DFT results

Calculations on Ti2SnGeO8 (space group P-1) with DFT-PBEsol yield a bulk modulus of 218 GPa.
Calculations on MnRhP₄ (space group P2/m, No. 10) with MACE-MPA-0 (machine-learned potential) yield a bulk modulus of 173 GPa.
Calculations on Hg₂SSe (space group P6₃mc, No. 186) with Stillinger-Weber (force field) yield a bulk modulus of 59 GPa.
Calculations on LaCuCoGe₂ (space group I4̄m2, No. 119) with PET-OMat-S (machine-learned potential) yield a bulk modulus of 98 GPa.
With MACE-MPA-0 (machine-learned potential), we obtain for TiCoCu₂ (space group Pmmm, No. 47) a bulk modulus of 133 GPa.
With PET-OMat-S (machine-learned potential), we obtain for OsRuFe₆C₈ (space group R3, No. 146) a bulk modulus of 205 GPa.
With MACE-MPA-0+D3(BJ) (machine-learned potential), we obtain for PbCdI₄ (space group P2/m, No. 10) a bulk modulus of 14 GPa.
In experiments on Sn (Fd-3m), the bulk modulus is 42.6 GPa (α (diamond cubic)). With DFT-r2SCAN, we obtain for alpha-tin (space group Fd3̄m, No. 227) a bulk modulus of 43 GPa.
Calculations on Au₃CuIn₂ (space group P4mm, No. 99) with DFT-PBEsol yield a bulk modulus of 114 GPa.
Calculations on SnGe2N4 (space group P21/m) with PET-OMat-S+D3(BJ) (machine-learned potential) yield a bulk modulus of 154 GPa.
With MACE-MPA-0 (machine-learned potential), we obtain for normal spinel magnesium orthostannate (space group Fd3̄m, No. 227) a bulk modulus of 148 GPa.
With SevenNet-0 (machine-learned potential), we obtain for Ru₂NbVO₈ (space group Immm, No. 71) a bulk modulus of 192 GPa.
Calculations on MoGeSi (space group Pnma) with MACE-MPA-0 (machine-learned potential) yield a bulk modulus of 191 GPa.
Calculations on La₂AlGaO₆ (space group R3̄, No. 148) with MACE-MPA-0 (machine-learned potential) yield a bulk modulus of 180 GPa.
Calculations on Li4Mn3FeAs4O16 (space group Pm) with CHGNet 0.3.0 (machine-learned potential) (remark: not the ground state) yield a bulk modulus of 57 GPa.
With PET-OMat-S (machine-learned potential), we obtain for PtPd₃Ni₂Si₃ (space group Amm2, No. 38) a bulk modulus of 180 GPa.
Calculations on Pt₂Pd₄GeSi₂ (space group Amm2, No. 38) with SevenNet-l3i5 (machine-learned potential) yield a bulk modulus of 169 GPa.
Calculations on MnV3Al2B4 (space group Cm) with MACE-MPA-0 (machine-learned potential) yield a bulk modulus of 235 GPa.
Calculations on Pb₆SeS₅ (space group C2/m, No. 12) with PET-OMat-S (machine-learned potential) yield a bulk modulus of 49 GPa.
With PET-OMAD-S (machine-learned potential), we obtain for AlGaNP (space group P3m1) a bulk modulus of 110 GPa.
With PET-OMat-S (machine-learned potential), we obtain for Hf₄Nb₂C₃N₃ (space group Pm, No. 6) a bulk modulus of 251 GPa.
Calculations on ZrSn3C4 (space group P-43m) with DFT-PBE yield a bulk modulus of 120 GPa.
Calculations on Hf₂SnS₆ (space group C2/m, No. 12) with SevenNet-0+D3(BJ) (machine-learned potential) yield a bulk modulus of 41 GPa.
With rigid-ion Morse (force field), we obtain for BaSrCa2Ti4O12 (space group I4/mmm) a bulk modulus of 170 GPa.
Calculations on calcium hafnium sulfide (CaHfS₃) (space group R32, No. 155) with DFT-PBE yield a bulk modulus of 69 GPa.
Calculations on GeSb₂S₂Te₂ (space group R3m, No. 160) with rVV10 yield a bulk modulus of 37 GPa.
Calculations on HfZrCl₈ (space group P2, No. 3) with DFT (LDA) yield a bulk modulus of 27 GPa.
Experimentally, Sn3N4 (γ, spinel, Fd-3m) has a bulk modulus of 149 GPa (equation of state). With MACE-MPA-0 (machine-learned potential), we obtain for β-Sn3N4 (space group P63/m) a bulk modulus of 128 GPa.
With MACE-MPA-0 (machine-learned potential), we obtain for Be₂₄HfMn (space group C2/m, No. 12) a bulk modulus of 127 GPa.
With DFT-r2SCAN, we obtain for Be₆P₂BiAs (space group Fmm2, No. 42) a bulk modulus of 83 GPa.
Calculations on L12 Ni3Pt (space group Pm-3m) with MEAM (force field) yield a bulk modulus of 207 GPa.
With PET-OMat-S+D3(BJ) (machine-learned potential), we obtain for Mg2Cd2HgSe5 (space group C2) a bulk modulus of 49 GPa.